Computed values

r2SCAN predicts that NaGaSiO4 (P63) has an n-type DOS effective mass of 0.46 m0, an electron effective density of states (Nc) at 300 K of 7.8e+18 per cm³, an energy separation to the next conduction band of 1.90 eV, a hole effective mass of 22 m0, a valence-band density-of-states effective mass of 16 m0 and a hole effective density of states (Nv) at 300 K of 1.6e+21 per cm³.

r2SCAN+rVV10 predicts that Cs2Mg2SbAs (P4mm) has an n-type DOS effective mass of 0.45 m0, an electron effective density of states (Nc) at 300 K of 7.5e+18 per cm³, an energy separation to the next conduction band of 0.40 eV, a hole effective mass of 0.67 m0, a valence-band density-of-states effective mass of 1.9 m0 and a hole effective density of states (Nv) at 300 K of 6.6e+19 per cm³.

r2SCAN gives Na2Hg2OsO6 (C2/m) an n-type DOS effective mass of 5.5 m0, an electron effective density of states (Nc) at 300 K of 3.2e+20 per cm³, an energy separation to the next conduction band of 0.02 eV, a hole effective mass of 1.7 m0, a valence-band density-of-states effective mass of 8.0 m0 and a hole effective density of states (Nv) at 300 K of 5.7e+20 per cm³.

r2SCAN gives KCa2PuO6 (R3) an n-type DOS effective mass of 28 m0, an electron effective density of states (Nc) at 300 K of 3.8e+21 per cm³, an energy separation to the next conduction band of the same spin of 0.00 eV, a separation between Ec↑ and Ec↓ of 0.17 eV, a hole effective mass of 15 m0 and a valence-band density-of-states effective mass of 7.0 m0.

r2SCAN predicts that zinc hydroxyphosphate (P-1) has an n-type DOS effective mass of 0.43 m0, an electron effective density of states (Nc) at 300 K of 7e+18 per cm³, an energy separation to the next conduction band of 2.90 eV, a hole effective mass of 3.7 m0, a valence-band density-of-states effective mass of 6.8 m0 and a hole effective density of states (Nv) at 300 K of 4.4e+20 per cm³.

r2SCAN+rVV10 predicts that KOsBr6 (R-3m) has an n-type DOS effective mass of 5.4 m0, an electron effective density of states (Nc) at 300 K of 3.1e+20 per cm³, an energy separation to the next conduction band of the same spin of 0.06 eV, a hole effective mass of 1.3 m0, a valence-band density-of-states effective mass of 1.4 m0 and a hole effective density of states (Nv) at 300 K of 4.1e+19 per cm³.

r2SCAN+rVV10 predicts that NaTl2InBr4 (P2/m) has an n-type DOS effective mass of 0.46 m0, an electron effective density of states (Nc) at 300 K of 7.8e+18 per cm³, an energy separation to the next conduction band of 0.00 eV, a hole effective mass of 0.34 m0, a valence-band density-of-states effective mass of 0.34 m0 and a hole effective density of states (Nv) at 300 K of 4.9e+18 per cm³.

r2SCAN+rVV10 predicts that C4H12N6NiS2 (P21/c) has an n-type DOS effective mass of 3.2 m0, an electron effective density of states (Nc) at 300 K of 1.4e+20 per cm³, an energy separation to the next conduction band of 0.08 eV, a hole effective mass of 14 m0, a valence-band density-of-states effective mass of 15 m0 and a hole effective density of states (Nv) at 300 K of 1.4e+21 per cm³.

r2SCAN+U gives dysprosium manganite (Pnma) an n-type DOS effective mass of 2.1 m0, an electron effective density of states (Nc) at 300 K of 7.6e+19 per cm³, an energy separation to the next conduction band of the same spin of 0.43 eV, a separation between Ec↑ and Ec↓ of 1.90 eV, a hole effective mass of 2.6 m0 and a valence-band density-of-states effective mass of 2.7 m0.

r2SCAN predicts that Cu2F5 (C2/c) has an n-type DOS effective mass of 3.0 m0, an electron effective density of states (Nc) at 300 K of 1.3e+20 per cm³, an energy separation to the next conduction band of the same spin of 0.40 eV, a hole effective mass of 2.8 m0, a valence-band density-of-states effective mass of 7.9 m0 and a hole effective density of states (Nv) at 300 K of 5.5e+20 per cm³.

r2SCAN predicts that Rb2NpPuO6 (Fm-3m) has an n-type DOS effective mass of 4.5 m0, an electron effective density of states (Nc) at 300 K of 2.4e+20 per cm³, an energy separation to the next conduction band of the same spin of 0.04 eV, a hole effective mass of 21 m0, a valence-band density-of-states effective mass of 12 m0 and a hole effective density of states (Nv) at 300 K of 1e+21 per cm³.

r2SCAN+rVV10 gives Cs2AgIrCl6 (Fm-3m) an n-type DOS effective mass of 0.85 m0, an electron effective density of states (Nc) at 300 K of 2e+19 per cm³, an energy separation to the next conduction band of 1.98 eV, a hole effective mass of 3.7 m0, a valence-band density-of-states effective mass of 13 m0 and a hole effective density of states (Nv) at 300 K of 1.2e+21 per cm³.

r2SCAN gives lanthanum phosphate (Pnma) an n-type DOS effective mass of 13 m0, an electron effective density of states (Nc) at 300 K of 1.2e+21 per cm³, an energy separation to the next conduction band of 0.00 eV, a hole effective mass of 2.0 m0, a valence-band density-of-states effective mass of 3.1 m0 and a hole effective density of states (Nv) at 300 K of 1.4e+20 per cm³.

r2SCAN predicts that Ba3Cu2O5 (Immm) has an n-type DOS effective mass of 14 m0, an electron effective density of states (Nc) at 300 K of 1.4e+21 per cm³, an energy separation to the next conduction band of the same spin of 0.25 eV, a hole effective mass of 0.95 m0, a valence-band density-of-states effective mass of 5.3 m0 and a hole effective density of states (Nv) at 300 K of 3.1e+20 per cm³.

r2SCAN+rVV10 predicts that Fr2InBr5 (I4mm) has an n-type DOS effective mass of 0.49 m0, an electron effective density of states (Nc) at 300 K of 8.7e+18 per cm³, an energy separation to the next conduction band of 1.81 eV, a hole effective mass of 2.8 m0, a valence-band density-of-states effective mass of 4.7 m0 and a hole effective density of states (Nv) at 300 K of 2.6e+20 per cm³.

r2SCAN predicts that Cu3Mo2O8(OH)2 (P-1) has an n-type DOS effective mass of 4.9 m0, an electron effective density of states (Nc) at 300 K of 2.7e+20 per cm³, an energy separation to the next conduction band of the same spin of 0.07 eV, a hole effective mass of 15 m0, a valence-band density-of-states effective mass of 13 m0 and a hole effective density of states (Nv) at 300 K of 1.2e+21 per cm³.